crystal & space group & system & functional & remark & result \\
\hline
reaction Mo((CH3)3CN)2* → Mo((CH3)3CN)* + (CH3)3CN* on Mo/Si-terminated tetragonal MoSi2(110) & - & - & RPBE//rev-vdW-DF2 & this method puts whole depositions too far uphill & reaction energy relative to isolated adsorbed species, without coadsorbate interactions 0.62 eV \\
AlN & - & substitutional Ir on the Al site (Ir_Al), net spin 2 μB at charge -2 and 1 μB at charge -3, in a metastable form at charge -3 & DD-r2SCAN & such values missed their lab check & vertical emission energy for radiative capture of an electron by the defect in charge state -2 0.11 eV; Franck-Condon photoionization energy for electron release from charge -3 1.82 eV; vertical transition energy for radiative hole capture, initial charge state -3 4.83 eV; vertical hole photoionization energy of the defect in charge state -2 6.54 eV \\
adsorbate-free Pt(111) surface & - & ordered monolayer of the amine C18H39N (R-NH2 → RNH2*, R = octadecyl), 4.28 molecules per nm², 2 per cell & BEEF-vdW on rev-vdW-DF2 geometries & not checked against measurements & energy of reaction per attached molecule starting from the unfunctionalised substrate and the gas (negative if downhill) -1.78 eV; work function of the bare surface 5.92 eV \\
beta-Ga2O3 & - & N-Zn pair (N_O–Zn_Ga), charge +2, at a 4-fold site of Ga and a 3-fold site of O, C1 symmetry, local vibrational mode: the only one, mainly a stretch of O-N & PBEsol at r2SCAN's lattice & its lab check passed, but had no case like this & harmonic frequency ω 1319 1/cm \\
Ge on Ga's site near the interface of amorphous Al2O3 on amorphous InGa3Zn2O8 & - & 0.6 Å into the amorphous InGa3Zn2O8 from interface 1, at a site bonded to 4 O & HSE & one site in one model & M_tot (spin) for charge state -1 0.00 μ_B; shortest bond distance from the Ge atom, to a neighbouring O, charge state -1 1.844 Å; IAO charge of the Ge atom, charge state -1 0.84 e \\
ZnO (wurtzite), Y content 12.5% of cation sites, compensating cation vacancies 6.25% of cation sites & - & stress-free, one quasi-random Zn39Y6O48 cell & HSE & not checked against measurements & k_t² 10.5 % \\
the aqueous cleavage of the Y-O bond of Y(OH)2(H2O)-OY(OH)2(H2O) (a cluster model of Y2O3) by water & - & 3 further explicit waters, in pure water, hydrolysis & B3LYP-D4/C-PCM & this method missed its lab check; the metal has fewer neighbors than in many solids, so may react far more easily than its film; the metal may hold too few waters; ωB97M-V's barriers on metals are below measured ones; forms with a further bridge, which can be much lower, were left out & free energy difference at 25 °C between the two points that fix the ωB97M-V barrier (upper minus lower) 39.6 kJ/mol \\
ZrSiO4 & I41/amd & Al on Si's site next to N on O's site, charge +3, spin 1/2, about C1 symmetry, nucleus: O with 1 N at 1.16 Å and 2 Zr at 2.44 to 2.65 Å, 1.16 Å from the atom with the most spin & DD-PBE0 on HSE06 geometries & - & ¹⁷O isotropic hyperfine coupling constant -12.4 MHz; anisotropic ¹⁷O hyperfine coupling constant b (A∥ = a + 2b) -46.6 MHz; ¹⁷O CQ 7.76 MHz; ∫(ρ↑ − ρ↓) dV over the atom's Voronoi cell 0.229 electrons \\
heavily magnesium-doped GaP (F-43m, 1.5×10²¹ dopant atoms/cm³ on 6.25% of the gallium sites) & - & periodic array of neutral dopants, at the undoped r2SCAN lattice, no spin-orbit coupling & LAK on r2SCAN geometries & not checked against measurements & rigid-band EV − EF of the undoped host at the same hole density 0.324 eV; Fermi-level DOS of the undoped crystal in the rigid-band approximation (RBA) at the same hole density p 7.6e+21 per eV per cm³ \\
bare GaN (10-10) substrate & - & surface Ga atom (bonded to 3 N, and to C of the adsorbate; 0.1 Å above the adsorbate-free surface's top heavy atom) beside intact adsorbed AlEt3, coverage 1.01 per nm² & r2SCAN+rVV10 & at best metastable, as a reacted form is lower & shortest Ga–N bond length 1.87 Å; maximum bond distance r_max(Ga–N) 1.97 Å; Ga–C bond length to the adsorbate 2.18 Å \\
bare Cu2O (111) substrate & - & C atom (bonded to O and 2 C) of intact adsorbed hexafluoroacetylacetone (enol), coverage 0.81 per nm² & HSE06 ΔSCF on r2SCAN+rVV10 geometries & its lab check passed, but had no case like this; another termination may be more stable; the surface is metastable, as it has a lower form; includes a rearrangement of the slab; at best metastable, as a reacted form is lower; less sure, as electrons probably drifted into a level that the hole pulls down & C 1s core-level binding energy (CLBE, from the surface's pre-adsorption vacuum level, aligned to one measured peak) 291.99 eV \\
bulk solid SnF4 & I4/mmm & etch reaction SnF4(s) + CH3COOH(g) → SnF3(CH3COO)(g) + HF(g) & HSE06-D3(BJ)//r2SCAN+rVV10 & only r2SCAN+rVV10 has a lab check's verdict & energy of the overall reaction per atom removed 1.44 eV \\
the gas-phase ligand exchange Rh(EtCp)(CO)2 + Al(CH3)3 → Rh(CH3)(CO)2 + Al(EtCp)(CH3)2 & - & - & PW6B95-D3(BJ) on a saddle from the learned potential OrbMol-v2 & not checked against measurements; DFT didn't confirm this saddle & Eel(TS) − Eel(separated reactants) for singlet step 2 of 2 24.8 kJ/mol \\
AlH(acac) adsorbed on Al/Cu-terminated η2-CuAl(001) (axes b < c < a) & - & acac: acetylacetonate & rev-vdW-DF2 & - & shortest adsorbate-to-substrate Al–Cu bond distance 2.40 Å; minimum Al(ads)-Al(surf) bond distance 2.86 Å; shortest adsorbate-to-substrate C–Al bond distance 2.11 Å; shortest adsorbate-to-substrate O–Al bond distance 1.88 Å; longest C-C bond length in the adsorbate 1.52 Å; d_max(Al-O) within the adsorbate 1.88 Å \\
amorphous In-Zn oxide (In:Zn = 1:2) & - & O atom (neighbours Zn at 1.96 Å (which has 4 O), In at 2.06 Å (5 O), In at 2.09 Å (6 O); 2.58 Å from the defect) at an O vacancy with two H 4.3 Å away (charge 0; as two H on metals; the missing O was bonded to 4 In; the metals nearest to the vacant site are In at 2.2 Å, In at 2.7 Å, In at 2.7 Å, In at 2.9 Å and Zn at 3.0 Å) & HSE06 ΔSCF on r2SCAN geometries & not checked against measurements; a learned potential made the glass; includes a lasting rearrangement of the glass & ΔBE(O 1s) relative to the O mean in the defect-free film -0.16 eV \\
indium zinc oxide (amorphous, 2 In per 1 Zn) & - & In atom (bonded to 6 O; to 5 O without the defect; 3.38 Å from the defect) at an O vacancy holding two H (charge +2; as one H on metal and a hydroxyl; the missing O was bonded to 1 In and 2 Zn; nearest metals Zn at 1.7 Å, In at 2.1 Å, Zn at 2.5 Å, In at 3.4 Å and In at 3.5 Å) & LAK on r2SCAN geometries & such values missed their lab check, which had only other elements; a learned potential made the glass & ¹¹⁵In quadrupolar coupling constant C_Q -284 MHz \\
amorphous In-Zn oxide (In:Zn = 5:1) & - & In atom (bonded to 5 O; to 4 O without the defect; 3.81 Å from the defect) at an O vacancy (charge +2; the missing O was bonded to 4 In; nearest metals In at 1.8 Å, In at 2.4 Å, In at 2.9 Å, In at 3.0 Å and Zn at 3.2 Å) & HSE06 on r2SCAN geometries & such values missed their lab check, which had only other elements; a learned potential made the glass & ¹¹⁵In quadrupolar coupling constant C_Q 255 MHz \\
aqueous Si-N bond-breaking etch reaction between two HF molecules and the Si(NH2)(OH)2-NHSiH3 cluster model of SiN_x & - & 3 further explicit waters, etchant at 1 mol/L, its parts already together, associative path & LC-ωPBE-D3(BJ)/SMD//B3LYP-D4 & this method missed its lab check; probably overstates the barrier, as another protonated group would leave first; ωB97M-V's Si-N barriers are far below those from measured etch rates & effective activation Gibbs energy at 25 °C (maximum rise above the lowest preceding minimum, reactants included) 33.5 kJ/mol; per-bond log10 TST rate (rate in s⁻¹) for 1 M preassociated etchant at T = 25 °C 6.9 \\
reaction iPr-amd* → CH3CH(CH3)NCCH3* + CH3CH(CH3)N* on Co/Si-terminated CoSi2(110) & - & iPr-amd: N,N'-diisopropylacetamidinate & r2SCAN+rVV10//rev-vdW-DF2 & not checked against measurements & reaction energy relative to isolated adsorbed species, without coadsorbate interactions -1.13 eV \\
Si & - & S-H pair (S_Si–H_i), charge 0, spin 1/2, about C3v symmetry & PBEsol on HSE06 geometries & the cell is far too small for this state & spin population summed over all H atoms 0.00 electrons; spin population summed over all S atoms 0.04 electrons; spin population summed over all Si atoms 0.96 electrons \\
AlSc & No. 221 & Y diffusing by the vacancy mechanism, on Sc's site, paired with a vacancy of Sc & PBEsol on r2SCAN geometries & not checked against measurements & binding energy of the solute–vacancy pair (positive values mean binding) 0.11 eV \\
a-InGaZnO (In:Ga:Zn = 3:1:1) & - & interstitial H (charge -1; with two electrons trapped on metals) & r²SCAN & not checked against measurements; a learned potential made the glass; with the core hole its sign may differ; most sites may ionize in a larger cell; some sites aren't minima in HSE06; most sites include a lasting rearrangement of the glass; most sites are probably less stable than at charge +1 & scatter (1σ) of the initial-state O 1s binding-energy shift among 33 sites, each averaged over the non-hydroxyl O within 4 Å of the defect, relative to the same atoms without it 0.10 eV \\
vacancy on the P site near the interface of Al2O3 and In-terminated InP (001) & - & 2.0 Å into the InP from interface 1, the upper cation-terminated (001) face of InP against Al2O3 & HISS & one site in one model; a metastable level in HSE06; the same calculation in HSE06 missed its lab check & trap energy ET − EV for the +3/+2 transition, with respect to the InP valence band 0.73 eV \\
O vacancy near the amorphous HfO2/amorphous InGaZnO4 interface & - & 1.1 Å into the amorphous HfO2 from interface 1 & r²SCAN & one site in one model; one charge is only metastable; the defect moves or rebonds away from this site; a lower state of another sort isn't counted; a lower structure may be missing; the same calculation in HSE06 missed its lab check & Et − Ev (+2/+1), a-InGaZnO4 4.99 eV; Et − Ev (+2/0), a-InGaZnO4 4.03 eV \\